At the rigid-ion Morse (force field) level, β-quartz SiO₂ ((101̄0) in-plane biaxial strain of +1.2%) shows an elastic strain energy of 2.640 meV per atom and a mean in-plane stress (negative in compression) of 2.534 GPa. According to r²SCAN, a sheet of WMoSe4 (+2% biaxial strain in its plane) has an elastic strain energy of 11.09 meV per atom and a mean in-plane stress (σ_xx + σ_yy)/2 (negative in compression) of 2.779 N/m. According to GGA-PBEsol, ordered Zr₀.₅Ti₀.₅O₂ (Cm, #8) ((010) in-plane biaxial strain of -2.4%) has an elastic strain energy of 15.70 meV per atom and a mean in-plane stress (negative in compression) of -8.008 GPa. According to PET-OMat-S+D3(BJ) (machine-learned potential), GeS₂ (Ibam, #72) ((001) in-plane biaxial strain of -1.2%) (remark: doubtful: it relaxed to a cell whose proportions differ from the given one's by over 8%) has an elastic strain energy of 1.029 meV per atom and a mean in-plane stress (negative in compression) of -0.580 GPa.